First-principles data

With ωB97M-V/C-PCM//B3LYP-D4, we obtain for the aqueous oxidation of the Si-Si bond of SiH(SiH3)(OH)-SiH3 (a cluster model of silicon) by H2SO5 (3 further explicit waters, etchant at 1 mol/L, its parts already together, multistep oxidation) (remark: this method missed its lab check; probably too high, as this functional overestimates saddles with a long O-O bond) a Gibbs energy of the second transition state relative to the separated reactants (2 Si-O bonds form, Si-Si breaks, O-O breaks and H transfer, 25 °C) of 100.5 kJ/mol.
Calculations on the reaction TaF5* + Si* → TaF4* + SiF* on Si-terminated TaSi2(10-12) precovered with 11.8 Si per nm² (1.53 nm² cell) with optB88-vdW//rev-vdW-DF2 (remark: the same calculation in rev-vdW-DF2 missed its lab check on clean surfaces' barriers; the surface itself rearranges; the barrier may be too low, as DFT didn't follow the whole path; DFT didn't follow the whole path) yield a barrier height from the separately adsorbed reactants of 1.08 eV.
Calculations on the reaction NiCl2* → NiCl* + Cl* on Si-terminated NiSi2(111) precovered with 6.1 I per nm² (1.15 nm² cell) with RPBE//rev-vdW-DF2 (remark: an adsorbed state may be short-lived; further bonds break past the saddle) yield an ETS − E(separately adsorbed products) of 0.41 eV.
Calculations on N on Si's site with added H near the interface of SiO2 on Si0.75Ge0.25(001) strained to Si (depth in Si0.75Ge0.25 = 8.1 Å, relative to interface 1) with HISS (remark: one site in one model; not checked against measurements) yield an Eb(H) at constant q = +1 (vs. free H atom, Eb > 0 means bound) of 2.33 eV.
With DFT-HSE06, we obtain for the C interstitial in α-alumina (in the lowest-energy configuration along its migration path) (remark: depends on the cell's size; a rival form or path lies close; not checked against measurements) a lowest of the three principal elastic dipole components, charge +4, Fermi level pinned to the VBM (positive = lattice dilation) of 0.3 eV, a second-largest principal value of the elastic dipole tensor Pij at q = +4 with the Fermi level at the valence band edge (positive sign for expansion) of 0.3 eV and a largest eigenvalue of the defect force-dipole tensor at charge +4, with the Fermi level at the valence band edge (positive when the defect expands the lattice) of 60.0 eV.
Calculations on a Ge atom (bonded to 2 Si at 2.42 Å and 1 Ge at 2.52 Å; 2.1 Å from the defect's centre; 0.8 Å into the Si0.5Ge0.5 from the interface) at a Ge vacancy (charge -1; spin moment 1 μB; 2.1 Å into the Si0.5Ge0.5 from the interface) in a stack of pseudomorphic Si0.5Ge0.5/Si(001) with r2SCAN ΔSCF on HSE06 geometries (remark: atoms' shifts narrowly missed their lab check; one small model of the interface; the mean of any spin-split line) yield a Ge 2p BE shift (reference: mean line position inside defect-free Si0.5Ge0.5) of -0.83 eV.
Calculations on a surface Si atom (bonded to 2 O and N, and to O of the adsorbate; 1.8 Å below the adsorbate-free surface's top heavy atom) beside the adsorbed product of the step NH2* + H2O2 → OOH* + NH3 on amorphous Si2N2O with 1.7 NH2, 3.4 OH and 3.4 NH per nm² (coverage 0.85 per nm²) with r2SCAN ΔSCF on r2SCAN+rVV10 geometries (remark: its lab check passed, but had no case like this; one small patch, and a learned potential made the glass; the surface is metastable, as it has a lower form; the product may have lower forms) yield a Si 2p3/2 core ionization energy (relative to the vacuum level of the surface with no adsorbate, calibrated using one experimental peak) of 107.24 eV, a Si 2p3/2 binding energy shift relative to the substrate peak of 0.58 eV, a Si 2p3/2 CLS in the initial-state approximation, relative to the substrate peak of 0.22 eV and a Si 2p3/2 final-state shift vs. the substrate line of 0.36 eV.
Calculations on an O atom (neighbours Ga at 1.78 Å (which has 4 O), In at 2.12 Å (5 O), In at 2.12 Å (6 O); 2.34 Å from the defect) at interstitial H (charge -1; as H on metal; nearest metals Ga at 1.6 Å, In at 2.3 Å, Zn at 2.7 Å, In at 2.8 Å and In at 3.3 Å) in In-Ga-Zn oxide (amorphous, 3:2:1 metal atomic ratio) with HSE06 ΔSCF on r2SCAN geometries (remark: not checked against measurements; a learned potential made the glass; usually not the lowest form at this charge; without the cell's charged background, about 0.2 eV higher per unit of positive charge) yield an O 1s chemical shift in binding energy, referenced to the average of all O sites in the defect-free film of 0.11 eV.
Calculations on hydrogen loss from adsorbed (CH3)2NNH2 ((CH3)2NNH2* → CH3N(CH2)NH2* + H*) on the Rh(111) slab carrying 1.9 preadsorbed C5H4Me groups per nm² (surface cell area 1.57 nm²) with harmonic transition-state theory on RPBE//rev-vdW-DF2 (remark: may be too fast, as any rise to the separated fragments isn't counted; the reactant is unbound in this method, so this means little) yield a lg(k_fwd/s⁻¹) at 200 °C of 4.4, a lg(k_fwd/s⁻¹) at 300 °C of 5.8 and a lg(k_fwd/s⁻¹) at 400 °C of 6.8.
Calculations on the vacancy-As pair (V_N–As_N) in gallium nitride (overall spin moment 0 μB when the defect charge is +3, 1 μB when it is +2, metastable arrangement when it is +2) with DFT-HSE06 (remark: one charge is never the lowest (negative U); such values missed their lab check) yield a full width at half maximum of the emission band at 0 K for electron capture at charge +3 of 0.39 eV.
With transition-state theory with Eckart tunneling on CCSD(T)//ωB97X-D3(BJ), we obtain for gas-phase ligand exchange between VOCl3 and SiH3N(CH3)2 to form VO(N(CH3)2)Cl2 and SiH3Cl (remark: not checked against measurements; its basis overbinds saddles with such heavy atoms, so the barrier is probably too low) a log10 of the bimolecular rate constant in cm³/(molecule·s) at 100 °C (high-pressure limit) of -18.9, a log10 of the bimolecular rate constant in cm³/(molecule·s) at 200 °C (high-pressure limit) of -18.3, a log10 of the bimolecular rate constant in cm³/(molecule·s) at 300 °C (high-pressure limit) of -17.9 and a log10 of the bimolecular rate constant in cm³/(molecule·s) at 400 °C (high-pressure limit) of -17.6.
Calculations on the reaction HF* → F* + H* on Si-terminated tetragonal MoSi2(112) precovered with 9.7 F per nm² (1.24 nm² cell) with optB88-vdW//rev-vdW-DF2 (remark: not checked against measurements; the surface itself rearranges; may include a further rebuilding of the surface) yield an energy change of the surface reaction, each species adsorbed on its own of -0.86 eV.
With RPBE//r2SCAN+rVV10, we obtain for the reaction O-In(NMe2)2* + H2O → O-In(NMe2)(OH)* + HNMe2 (co-reactant's ligand exchange; following O-H* + In(NMe2)3 → O-In(NMe2)2* + HNMe2; the grafted In is bonded to one O and one OH of the surface) on low-cristobalite SiO2(101) carrying 4.9 single (Q³) SiOH groups per 100 Å² (1.63 nm² supercell) (remark: not checked against measurements; the starting surface has a lower form) a binding energy of the reactant to the surface (negative if bound) of -0.31 eV, an energy of reaction ΔEr (reactants and products both separated) of -0.49 eV, a reaction energy ΔE from non-interacting reactants to adsorbed products, desorption not included of -0.45 eV and an energy change on desorption of the product molecule (adsorbed → gas) of -0.04 eV.
With DFT-HSE06, we obtain for Ga on Zr's site next to N on O's site in monoclinic ZrO2 [P21/c] (charge +3, spin 1/2, on the O site with 3 Zr at a mean 2.09 Å, about C1 symmetry, nucleus: Zr with 7 O at 2.07 to 2.31 Å, 3.26 Å from the atom with the most spin) a quadrupole interaction constant eQV_zz/h for zirconium-91 of -45.8 MHz, an electric field gradient asymmetry parameter of 0.13, an atomic spin population (Voronoi partitioning) of 0.012 electrons, a s contribution to the site's PAW-sphere spin magnetisation of 0.003 electrons, a l = 1 component of the spin population in the atom's PAW sphere of 0.002 electrons and an integrated d spin density inside the atomic PAW sphere of 0.006 electrons.
Calculations on an O atom (bonded to 3 In and 1 Zn; to 3 In and 2 Zn without the defect; 2.33 Å from the defect) at an O vacancy (charge +2; the missing O was bonded to 3 In and 1 Ga; nearest metals In at 2.2 Å, In at 2.3 Å, In at 2.5 Å, Ga at 2.6 Å and Ga at 3.1 Å) in In-Ga-Zn oxide (amorphous, 2:1:3 metal atomic ratio) with DFT-r2SCAN (remark: such values missed their lab check; a learned potential made the glass; the sign means little, as η is near 1) yield a C_Q (e²qQ/h) of ¹⁷O of -2.24 MHz and a quadrupolar asymmetry parameter ηQ of 0.95.
Calculations on interstitial Na at the 30° Shockley partial in Si [Fd-3m] (Burgers vector 1/6⟨112⟩, line along ⟨110⟩, glide plane (111), core structure: glide set, with its core atoms paired along the line, one defect per 15.4 Å of line) with HSE06 on r2SCAN geometries (remark: not checked against measurements) yield a most stable charge state at the dislocation core with the Fermi level at mid-gap of 1 e and a most stable charge state in the bulk with the Fermi level at mid-gap of 1 e.
With DFT-r2SCAN, we obtain for the Cl interstitial in titanium diboride [P6/mmm] (in 1 bar HCl + 1 bar H2, provided no compound precipitates) (remark: not checked against measurements) a log10 of the equilibrium concentration of dissolved Cl in atoms per host atom at 100 °C of -181.9, a log10 of the equilibrium concentration of dissolved Cl in atoms per host atom at 400 °C of -103.4 and a log10 of the equilibrium concentration of dissolved Cl in atoms per host atom at 800 °C of -66.9.
With optB86b-vdW on r2SCAN geometries, we obtain for Ge impurity in Ni2Al3 intermetallic [P-3m1] (chemical potentials bounded by the elemental phases or spontaneous vacancy formation, competing compounds not considered) (remark: the same calculation in r2SCAN missed its lab check; this route is in doubt) an activation energy for Ni-vacancy-mediated diffusion at equilibrium under Ni-rich conditions, referenced to the most stable site of 7.01 eV, an equilibrium activation energy Q for diffusion via Al vacancies in the Ni-rich limit, measured from its lowest-energy site of 2.46 eV, an equilibrium activation energy Q for diffusion via Ni vacancies in the Al-rich limit, measured from its lowest-energy site of 2.89 eV and an activation energy for Al-vacancy-mediated diffusion at equilibrium under Al-rich conditions, referenced to the most stable site of 3.49 eV.
Calculations on a self-supporting (101)-cut sheet of tetragonal anatase (I41/amd) TiO2 made up of 6 layers of cations (2×1 cell, bare, 2 Y and 1 V_O per 39 Å² cell with Y substituted for Ti, dopants in the outermost cation layer) with r2SCAN+rVV10 (remark: not checked against measurements) yield a mean Y ECoN of 4.85, an average bond length around yttrium of 2.229 angstrom, an average Bader effective charge of Y of 2.24 e, a closest Y···Y contact distance of 3.76 angstrom, a closest Y-to-O-vacancy distance of 0.64 angstrom and an average change in bond vectors far from the dopants of 0.02 angstrom.
Calculations on an O atom occupying a C lattice site in 4H-silicon carbide (4H, hexagonal C site, charge state +2) with HSE06 (partly with r2SCAN force constants) + T-matrix (remark: not checked against measurements; the defect's scattering is probably a little low; a charged defect's resonance can depend on the cell's size) yield a lowest-lying phonon scattering resonance frequency, phase-shift derived, sharp or broad of 5.8 THz.
With rev-vdW-DF2//r2SCAN+rVV10, we obtain for the etch step (*N)2(*NH)SiCl + HF(g) → (*N)(*NH)SiClF + *NH (HF breaking the Si-N back bond (to *N)) on β-Si3N4(0001) surface with 6.0 NH2 groups and 6.0 NH groups per nm² (1.50 nm² surface cell) (remark: not checked against measurements) an adsorption energy ΔE_ads of the unreacted species (more negative = more strongly bound) of -0.77 eV, a ΔE (separated reactants → product) of 0.30 eV and a reaction energy from separated reactants to product at the most favorable site found of -0.07 eV.
With r2SCAN+rVV10, we obtain for a free-standing (001) slab of antipolar orthorhombic (Pbca) ZrO2 with 6 cation layers (orientation given for a 10.1 × 5.3 × 5.1 Å bulk cell, uncapped, strontium doping in the outermost cation plane, 1 Sr in place of Zr with 1 oxygen vacancy per 53 Å² cell) (remark: this method missed its lab check; the doped film is only metastable with the dopants in the middle; includes a rearrangement of a face with the dopants in the middle) a strontium segregation energy relative to the mid-slab position, negative values favorable of -2.166 eV per Sr.
Calculations on Cl loss from TiCl4* to form TiCl3* and Cl* on the Si-terminated (111) facet of C54-type TiSi2 already bearing 5.9 I adatoms per nm² (surface cell area 1.36 nm²) with harmonic transition-state theory on optB88-vdW//rev-vdW-DF2 (remark: the same calculation in rev-vdW-DF2 missed its lab check on clean surfaces' barriers; the layer has a lower arrangement that the search missed; any barrier to entering the layer is left out; only an estimate, as no saddle converged; may be too fast, as any rise to the separated fragments isn't counted) yield a log10 of the reactive sticking coefficient at 300 °C, neglecting site blocking by the layer of -3.8.
With DFT-r2SCAN, we obtain for Sb on Al's site in TiAl3 [I4/mmm] (the lowest of the inequivalent sites) (remark: not checked against measurements) a heat of solution of antimony (references: bulk Sb and bulk Al) of 0.32 eV.